{"compound": "3.0×10²¹ cm⁻³ N-doped SiC (polytype 4H, P63mc, C-site dopant fraction 6.25%)", "system": "neutral dopants periodically arranged on quasi-cubic sites (4 Si neighbors, symmetry 3m), undoped lattice constants from r2SCAN, SOC omitted", "method": "DFT (r2SCAN)", "remark": "not checked against measurements; another form is close in energy, and other methods may prefer it; the conduction band edge is ill-defined", "E(lowest split CBM level, doped) − E_CBM(undoped) [eV]": -0.857, "fraction of conduction-band-edge spectral weight in the lowest of the split levels [%]": 25, "E(2nd-lowest split CBM level, doped) − E_CBM(undoped) [eV]": -0.024, "spectral weight of the second-lowest CBM-derived level [%]": 63, "3rd-lowest CBM sublevel shift (doped minus undoped) [eV]": 0.149, "spectral weight of the third-lowest level into which the conduction band edge splits [%]": 8}
{"compound": "1.56 at.% Al-substituted Ge (Fd-3m, impurity density 6.8×10²⁰ cm⁻³)", "system": "periodic dopants in charge state q = 0, undoped lattice parameters from r2SCAN, w/o SOC, CB edge taken as E_c(L)", "method": "TASK on r2SCAN geometries", "remark": "not checked against measurements", "E(lowest split CBM level, doped) − E_CBM(undoped) [eV]": 0.035, "fraction of conduction-band-edge spectral weight in the lowest of the split levels [%]": 74, "E(2nd-lowest split CBM level, doped) − E_CBM(undoped) [eV]": 0.273, "spectral weight of the second-lowest CBM-derived level [%]": 16}
{"compound": "GaAs (space group F-43m) doped with 8.1×10²⁰ cm⁻³ C occupying 3.7% of the Ga sublattice", "system": "periodic neutral impurities, r2SCAN lattice of the undoped host, spin-orbit coupling neglected", "method": "DFT (r2SCAN)", "remark": "not checked against measurements; the conduction band edge is ill-defined", "E(lowest split CBM level, doped) − E_CBM(undoped) [eV]": -1.070, "fraction of conduction-band-edge spectral weight in the lowest of the split levels [%]": 25, "E(2nd-lowest split CBM level, doped) − E_CBM(undoped) [eV]": 0.177, "spectral weight of the second-lowest CBM-derived level [%]": 70}
{"compound": "3.0×10²¹ cm⁻³ Sn-doped SiC (polytype 4H, P63mc, Si-site dopant fraction 6.25%)", "system": "periodic supercell, dopant charge state q = 0, h site next to 4 C, undoped r2SCAN cell parameters, site point group 3m, SOC not included", "method": "DFT (r2SCAN)", "remark": "not checked against measurements; another form is close in energy, and other methods may prefer it", "E(lowest split CBM level, doped) − E_CBM(undoped) [eV]": -0.088, "fraction of conduction-band-edge spectral weight in the lowest of the split levels [%]": 23, "E(2nd-lowest split CBM level, doped) − E_CBM(undoped) [eV]": 0.057, "spectral weight of the second-lowest CBM-derived level [%]": 45, "3rd-lowest CBM sublevel shift (doped minus undoped) [eV]": 0.243, "spectral weight of the third-lowest level into which the conduction band edge splits [%]": 18}
{"compound": "GaAs (space group F-43m) doped with 3.4×10²⁰ cm⁻³ C occupying 1.56% of the Ga sublattice", "system": "periodic neutral impurities, r2SCAN lattice of the undoped host, spin-orbit coupling neglected", "method": "LAK on r2SCAN geometries", "remark": "not checked against measurements; the conduction band edge is ill-defined", "E(lowest split CBM level, doped) − E_CBM(undoped) [eV]": -0.769, "fraction of conduction-band-edge spectral weight in the lowest of the split levels [%]": 19, "E(2nd-lowest split CBM level, doped) − E_CBM(undoped) [eV]": 0.086, "spectral weight of the second-lowest CBM-derived level [%]": 74}
{"compound": "0.781 at.% N-substituted Ge (Fd-3m, impurity density 3.4×10²⁰ cm⁻³)", "system": "periodic dopants in charge state q = 0, undoped lattice parameters from r2SCAN, w/o SOC, CB edge taken as E_c(L)", "method": "LAK on r2SCAN geometries", "remark": "not checked against measurements", "E(lowest split CBM level, doped) − E_CBM(undoped) [eV]": -0.037, "fraction of conduction-band-edge spectral weight in the lowest of the split levels [%]": 69, "E(2nd-lowest split CBM level, doped) − E_CBM(undoped) [eV]": 0.033, "spectral weight of the second-lowest CBM-derived level [%]": 12}
{"compound": "SiC (polytype 4H, P63mc) with 7.6×10²⁰ cm⁻³ of Sb impurities at 1.56% occupancy of the C sublattice", "system": "periodic supercell, dopant charge state q = 0, h site next to 4 Si, undoped r2SCAN cell parameters, site point group 3m, SOC not included", "method": "TASK on r2SCAN geometries", "remark": "not checked against measurements; another form is close in energy, and other methods may prefer it", "E(lowest split CBM level, doped) − E_CBM(undoped) [eV]": -0.430, "fraction of conduction-band-edge spectral weight in the lowest of the split levels [%]": 25, "E(2nd-lowest split CBM level, doped) − E_CBM(undoped) [eV]": 0.004, "spectral weight of the second-lowest CBM-derived level [%]": 72}
{"compound": "GaAs (space group F-43m) doped with 3.4×10²⁰ cm⁻³ O occupying 1.56% of the As sublattice", "system": "periodic neutral impurities, r2SCAN lattice of the undoped host, spin-orbit coupling neglected", "method": "TASK on r2SCAN geometries", "remark": "not checked against measurements; the conduction band edge is ill-defined", "E(lowest split CBM level, doped) − E_CBM(undoped) [eV]": -0.963, "fraction of conduction-band-edge spectral weight in the lowest of the split levels [%]": 24, "E(2nd-lowest split CBM level, doped) − E_CBM(undoped) [eV]": 0.147, "spectral weight of the second-lowest CBM-derived level [%]": 67}
{"compound": "2H-MoS2 (P63/mmc) with N on 6.25% of the S sites (2.3×10²¹ cm⁻³)", "system": "bulk layered crystal, periodic array of neutral dopants, at the undoped r2SCAN+rVV10 lattice, no spin-orbit coupling", "method": "LAK on r2SCAN+rVV10 geometries", "remark": "not checked against measurements; its carriers are neither clearly free nor bound", "E(lowest split CBM level, doped) − E_CBM(undoped) [eV]": 0.066, "fraction of conduction-band-edge spectral weight in the lowest of the split levels [%]": 41, "E(2nd-lowest split CBM level, doped) − E_CBM(undoped) [eV]": 0.170, "spectral weight of the second-lowest CBM-derived level [%]": 22, "3rd-lowest CBM sublevel shift (doped minus undoped) [eV]": 0.266, "spectral weight of the third-lowest level into which the conduction band edge splits [%]": 21}
{"compound": "chlorine-doped 2H-MoSe2 (P63/mmc) at a doping level of 6.7×10²⁰ atoms/cm³ (2.08% Se-site substitution)", "system": "bulk layered host at its undoped r2SCAN+rVV10 lattice constants, regularly spaced neutral dopants, without spin-orbit effects", "method": "HSE06 on r2SCAN+rVV10 geometries", "remark": "not checked against measurements; its carriers are neither clearly free nor bound; the conduction band edge is ill-defined", "E(lowest split CBM level, doped) − E_CBM(undoped) [eV]": -0.129, "fraction of conduction-band-edge spectral weight in the lowest of the split levels [%]": 39, "E(2nd-lowest split CBM level, doped) − E_CBM(undoped) [eV]": 0.004, "spectral weight of the second-lowest CBM-derived level [%]": 59}
{"compound": "GaAs (space group F-43m) doped with 3.4×10²⁰ cm⁻³ N occupying 1.56% of the As sublattice", "system": "periodic neutral impurities, r2SCAN lattice of the undoped host, spin-orbit coupling neglected", "method": "DFT (r2SCAN)", "remark": "not checked against measurements", "E(lowest split CBM level, doped) − E_CBM(undoped) [eV]": -0.424, "fraction of conduction-band-edge spectral weight in the lowest of the split levels [%]": 51, "E(2nd-lowest split CBM level, doped) − E_CBM(undoped) [eV]": 0.234, "spectral weight of the second-lowest CBM-derived level [%]": 42}
{"compound": "GaN (P63mc) with S on 6.25% of the N sites (2.7×10²¹ cm⁻³)", "system": "periodic array of neutral dopants, at the undoped r2SCAN lattice, no spin-orbit coupling", "method": "HSE06 on r2SCAN geometries", "remark": "not checked against measurements; its carriers are neither clearly free nor bound; the conduction band edge is ill-defined", "E(lowest split CBM level, doped) − E_CBM(undoped) [eV]": -0.460, "fraction of conduction-band-edge spectral weight in the lowest of the split levels [%]": 74, "E(2nd-lowest split CBM level, doped) − E_CBM(undoped) [eV]": 1.138, "spectral weight of the second-lowest CBM-derived level [%]": 20}
{"compound": "R3m-phase InGaZnO4 doped on the Zn site at Sb/(Sb + Zn) = 25 at.% (3.1×10²¹ Sb atoms/cm³)", "system": "Ga and Zn ordered into separate layers, periodic C_1h impurity centers in the neutral charge state, lattice vectors from r2SCAN before doping, SOC off", "method": "DFT (r2SCAN)", "remark": "not checked against measurements; its carriers are neither clearly free nor bound; the conduction band edge is ill-defined", "E(lowest split CBM level, doped) − E_CBM(undoped) [eV]": -1.378, "fraction of conduction-band-edge spectral weight in the lowest of the split levels [%]": 51, "E(2nd-lowest split CBM level, doped) − E_CBM(undoped) [eV]": 0.938, "spectral weight of the second-lowest CBM-derived level [%]": 44}
{"compound": "SiC (polytype 4H, P63mc) with 7.6×10²⁰ cm⁻³ of P impurities at 1.56% occupancy of the C sublattice", "system": "periodic supercell, dopant charge state q = 0, h site next to 4 Si, undoped r2SCAN cell parameters, site point group 3m, SOC not included", "method": "LAK on r2SCAN geometries", "remark": "not checked against measurements; another form is close in energy, and other methods may prefer it", "E(lowest split CBM level, doped) − E_CBM(undoped) [eV]": -0.263, "fraction of conduction-band-edge spectral weight in the lowest of the split levels [%]": 27, "E(2nd-lowest split CBM level, doped) − E_CBM(undoped) [eV]": -0.035, "spectral weight of the second-lowest CBM-derived level [%]": 71}
{"compound": "4H-SiC (P63mc) with Bi on 6.25% of the C sites (3.0×10²¹ cm⁻³)", "system": "periodic array of neutral dopants, site beside 4 Si (hexagonal), at the undoped r2SCAN lattice, site symmetry 3m, no spin-orbit coupling", "method": "HSE06 on r2SCAN geometries", "remark": "not checked against measurements; another form is close in energy, and other methods may prefer it; the conduction band edge is ill-defined", "shift upon doping of the lowest component of the split minority-spin CBM [eV]": -3.333, "share of the minority-spin CBM spectral weight carried by the lowest split level [%]": 8, "doping-induced shift of the second-lowest level of the split conduction band edge (minority spin) [eV]": -0.412, "spectral weight of the second-lowest minority-spin level derived from the conduction-band edge [%]": 16, "shift on doping of the third-lowest level into which the conduction band edge splits (minority spin) [eV]": -0.366, "spectral weight of the third-lowest level into which the conduction band edge splits (minority spin) [%]": 12}
{"compound": "InAs (space group F-43m) doped with Ge to 1.1×10²¹ cm⁻³ (6.25% substitution of In)", "system": "neutral dopants in a periodic supercell, lattice constants fixed at the undoped r2SCAN+rVV10 values, without SOC", "method": "TASK on r2SCAN geometries", "remark": "not checked against measurements", "E(lowest split CBM level, doped) − E_CBM(undoped) [eV]": -0.336, "fraction of conduction-band-edge spectral weight in the lowest of the split levels [%]": 89, "E(2nd-lowest split CBM level, doped) − E_CBM(undoped) [eV]": 1.414, "spectral weight of the second-lowest CBM-derived level [%]": 10}
{"compound": "diamond-cubic Ge (Fd-3m) with 3.12% of its atoms replaced by Te (1.4×10²¹ cm⁻³)", "system": "periodic dopants in charge state q = 0, undoped lattice parameters from r2SCAN, w/o SOC, CB edge taken as E_c(L)", "method": "DFT (r2SCAN)", "remark": "not checked against measurements", "E(lowest split CBM level, doped) − E_CBM(undoped) [eV]": -0.483, "fraction of conduction-band-edge spectral weight in the lowest of the split levels [%]": 23, "E(2nd-lowest split CBM level, doped) − E_CBM(undoped) [eV]": -0.090, "spectral weight of the second-lowest CBM-derived level [%]": 74}
{"compound": "GaAs (space group F-43m) doped with 8.1×10²⁰ cm⁻³ S occupying 3.7% of the As sublattice", "system": "periodic neutral impurities, r2SCAN lattice of the undoped host, spin-orbit coupling neglected", "method": "LAK on r2SCAN geometries", "remark": "not checked against measurements", "E(lowest split CBM level, doped) − E_CBM(undoped) [eV]": -0.273, "fraction of conduction-band-edge spectral weight in the lowest of the split levels [%]": 66, "E(2nd-lowest split CBM level, doped) − E_CBM(undoped) [eV]": 0.201, "spectral weight of the second-lowest CBM-derived level [%]": 33}
{"compound": "1.3×10²¹ cm⁻³ P-doped SiC (polytype 4H, P63mc, Si-site dopant fraction 2.78%)", "system": "neutral dopants periodically arranged on quasi-cubic sites (4 C neighbors, symmetry 3m), undoped lattice constants from r2SCAN, SOC omitted", "method": "DFT (r2SCAN)", "remark": "not checked against measurements; another form is close in energy, and other methods may prefer it", "E(lowest split CBM level, doped) − E_CBM(undoped) [eV]": -0.073, "fraction of conduction-band-edge spectral weight in the lowest of the split levels [%]": 90, "E(2nd-lowest split CBM level, doped) − E_CBM(undoped) [eV]": 0.057, "spectral weight of the second-lowest CBM-derived level [%]": 9}
{"compound": "InP (space group F-43m) doped with 3.1×10²⁰ cm⁻³ O occupying 1.56% of the P sublattice", "system": "neutral dopants in a periodic supercell, lattice constants fixed at the undoped r2SCAN+rVV10 values, without SOC", "method": "DFT (r2SCAN)", "remark": "not checked against measurements; its carriers are neither clearly free nor bound; the conduction band edge is ill-defined", "E(lowest split CBM level, doped) − E_CBM(undoped) [eV]": -0.608, "fraction of conduction-band-edge spectral weight in the lowest of the split levels [%]": 38, "E(2nd-lowest split CBM level, doped) − E_CBM(undoped) [eV]": 0.251, "spectral weight of the second-lowest CBM-derived level [%]": 59}
{"compound": "Si3Ge (P-4m2) containing 1.5×10²¹ N atoms/cm³ in place of 12.5% of the Ge atoms", "system": "ordered alloy, periodic array of neutral dopants, at the undoped r2SCAN lattice, site symmetry m, no spin-orbit coupling", "method": "HSE06 on r2SCAN geometries", "remark": "not checked against measurements; another form is close in energy, and other methods may prefer it; the conduction band edge is ill-defined", "energy shift upon doping of the lowest majority-spin level of the split conduction band minimum [eV]": -1.450, "spectral weight of the lowest level arising from conduction-band-edge splitting in the majority-spin channel [%]": 16, "doping-induced shift of the second-lowest sublevel of the split conduction band edge (majority spin) [eV]": -0.789, "spectral weight of the second-lowest level into which the conduction band edge splits (majority spin) [%]": 8, "shift on doping of the third-lowest level into which the conduction band edge splits (majority spin) [eV]": 0.110, "spectral weight of the third-lowest level into which the conduction band edge splits (majority spin) [%]": 50}
{"compound": "2H-phase WS2 (P63/mmc) with 6.25% substitution of N for S (dopant density 2.3×10²¹ cm⁻³)", "system": "bulk layered host at its undoped r2SCAN+rVV10 lattice constants, regularly spaced neutral dopants, without spin-orbit effects", "method": "TASK on r2SCAN+rVV10 geometries", "remark": "not checked against measurements; its carriers are neither clearly free nor bound", "E(lowest split CBM level, doped) − E_CBM(undoped) [eV]": 0.065, "fraction of conduction-band-edge spectral weight in the lowest of the split levels [%]": 38, "E(2nd-lowest split CBM level, doped) − E_CBM(undoped) [eV]": 0.185, "spectral weight of the second-lowest CBM-derived level [%]": 23, "3rd-lowest CBM sublevel shift (doped minus undoped) [eV]": 0.275, "spectral weight of the third-lowest level into which the conduction band edge splits [%]": 22}
{"compound": "3.0×10²¹ cm⁻³ In-doped SiC (polytype 4H, P63mc, Si-site dopant fraction 6.25%)", "system": "periodic supercell, dopant charge state q = 0, h site next to 4 C, undoped r2SCAN cell parameters, site point group 3m, SOC not included", "method": "DFT (r2SCAN)", "remark": "not checked against measurements; another form is close in energy, and other methods may prefer it; its carriers are neither clearly free nor bound", "shift upon doping of the lowest component of the split minority-spin CBM [eV]": -0.044, "share of the minority-spin CBM spectral weight carried by the lowest split level [%]": 22, "doping-induced shift of the second-lowest level of the split conduction band edge (minority spin) [eV]": 0.128, "spectral weight of the second-lowest minority-spin level derived from the conduction-band edge [%]": 31, "shift on doping of the third-lowest level into which the conduction band edge splits (minority spin) [eV]": 0.427, "spectral weight of the third-lowest level into which the conduction band edge splits (minority spin) [%]": 29}
{"compound": "SiGe (space group F-43m) doped with Bi to 1.5×10²¹ cm⁻³ (6.25% substitution of Si)", "system": "ordered alloy, neutral dopants in a periodic supercell, undoped r2SCAN lattice parameters, without SOC", "method": "HSE06 on r2SCAN geometries", "remark": "not checked against measurements", "E(lowest split CBM level, doped) − E_CBM(undoped) [eV]": -0.185, "fraction of conduction-band-edge spectral weight in the lowest of the split levels [%]": 87, "E(2nd-lowest split CBM level, doped) − E_CBM(undoped) [eV]": 0.324, "spectral weight of the second-lowest CBM-derived level [%]": 10}